bare Si(001)-2×1 surface, reaction C (adatom) + Si (top layer) → C (top layer) + Si (adatom) (an adatom's exchange into the top layer), surface supercell of 2.36 nm² by transition-state theory on r2SCAN+rVV10 (remark: not checked against measurements) -> decadic logarithm of the kinetic constant for passing over the barrier, k in s⁻¹, at 400 °C 5.5, decadic logarithm of the kinetic constant for passing over the barrier, k in s⁻¹, at 600 °C 7.3, decadic logarithm of the kinetic constant for passing over the barrier, k in s⁻¹, at 800 °C 8.3, decadic logarithm of the kinetic constant for passing over the barrier, k in s⁻¹, at 1000 °C 9.1
β-Si3N4(0001) with 6.0 NH2 and 6.0 NH per nm², reaction N-H* + ZrCl4 → N-ZrCl3* + HCl (first ligand exchange), 1.50 nm² cell by transition-state theory on rev-vdW-DF2//r2SCAN+rVV10 (remark: r2SCAN+rVV10 missed its lab check on barriers; a higher saddle may lie on the way; other bonds change too; the products lie above the transition state) -> log10 k (s⁻¹) for barrier crossing from the adsorbed state, 100 °C -0.8, log10 k (s⁻¹) for barrier crossing from the adsorbed state, 200 °C 2.1, log10 k (s⁻¹) for barrier crossing from the adsorbed state, 300 °C 4.1, log10 k (s⁻¹) for barrier crossing from the adsorbed state, 400 °C 5.5
otherwise H-covered Si(001) with a (2×1) reconstruction, reaction SiHCl(g) → SiHCl* (addition to dangling bonds; the Si atom bridges the two sites) at the two atoms of one dimer (bare Ge and bare Ge), surface supercell of 2.36 nm² by transition-state theory on RPBE//r2SCAN+rVV10 (remark: r2SCAN+rVV10 missed its lab check on barriers; a barrierless path may exist) -> log10 k (s⁻¹) for barrier crossing from the adsorbed state, 400 °C 11.5, log10 k (s⁻¹) for barrier crossing from the adsorbed state, 600 °C 11.7, log10 k (s⁻¹) for barrier crossing from the adsorbed state, 800 °C 11.9, log10 k (s⁻¹) for barrier crossing from the adsorbed state, 1000 °C 12.0
low-cristobalite SiO2(101) with 4.9 single silanol groups per square nanometre, reaction O-SiMe3* + HfCl4 → O-HfCl3* + SiMe3Cl (inhibitor's displacement; following O-H* + SiMe3(NMe2) → O-SiMe3* + HNMe2; the grafted Si is bonded to one O of the surface), surface supercell of 1.63 nm² by transition-state theory on rev-vdW-DF2//r2SCAN+rVV10 (remark: not checked against measurements) -> log10 k (s⁻¹) for barrier crossing from the adsorbed state, 300 °C -5.4, log10 k (s⁻¹) for barrier crossing from the adsorbed state, 400 °C -2.9
H/Ge(110) at a coverage of one H on every top-layer Ge atom, etch step (*Ge)(*GeH)2GeH + HF(g) + H2O(g) → (*Ge)(*GeH)GeHF + *GeH2 + H2O(g) (HF breaking the Ge-Ge chain bond, with H2O as the proton's relay), in-plane cell area of 1.36 nm² by transition-state theory on RPBE//r2SCAN+rVV10 (remark: r2SCAN+rVV10 missed its lab check on barriers; a lower path may exist) -> log₁₀ of the surface reaction rate constant k (s⁻¹) from the adsorbed state at 25 °C -27.9
hydroxylated wurtzite ZnO(0001), with 5.6 bridging OH per nm², reaction O-H* + AlCl3 → O-AlCl2* + HCl (first ligand exchange), 1.08 nm² cell by transition-state theory on r2SCAN+rVV10 (remark: this method missed its lab check on barriers; the polar slab has an unscreened field) -> log10 k (s⁻¹) for barrier crossing starting from an intermediate, 100 °C -15.1, log10 k (s⁻¹) for barrier crossing starting from an intermediate, 200 °C -9.0, log10 k (s⁻¹) for barrier crossing starting from an intermediate, 300 °C -5.0, log10 k (s⁻¹) for barrier crossing starting from an intermediate, 400 °C -2.1
2×1-reconstructed Si(100) with OH and H sharing each dimer and no alternation of the OH side along the row, reaction O-H* + O-Si(SiCl3)Cl2* → (O)2Si(SiCl3)Cl* + HCl (later ligand exchange; following O-H* + Si2Cl6 → O-Si(SiCl3)Cl2* + HCl; the grafted Si is bonded to one O of the surface; SiCl3 = trichlorosilyl), surface supercell of 1.18 nm² by transition-state theory on ωB97M-V//r2SCAN+rVV10 (remark: r2SCAN+rVV10 missed its lab check on barriers; may be largely strain) -> decadic logarithm of the kinetic constant for passing over the barrier, k in s⁻¹, at 100 °C -2.4, decadic logarithm of the kinetic constant for passing over the barrier, k in s⁻¹, at 200 °C 0.5, decadic logarithm of the kinetic constant for passing over the barrier, k in s⁻¹, at 300 °C 2.4, decadic logarithm of the kinetic constant for passing over the barrier, k in s⁻¹, at 400 °C 3.7
otherwise bare Si(001)-(2×1) with one As atom immediately beneath the site, reaction H* + H* → H2(g) (recombinative desorption) at the two atoms of one dimer (Si-H and Si-H), surface supercell of 2.36 nm² by transition-state theory on r2SCAN+rVV10 (remark: this method missed its lab check on barriers) -> decadic logarithm of the kinetic constant for passing over the barrier, k in s⁻¹, at 400 °C -5.7, decadic logarithm of the kinetic constant for passing over the barrier, k in s⁻¹, at 600 °C -1.3, decadic logarithm of the kinetic constant for passing over the barrier, k in s⁻¹, at 800 °C 1.5, decadic logarithm of the kinetic constant for passing over the barrier, k in s⁻¹, at 1000 °C 3.4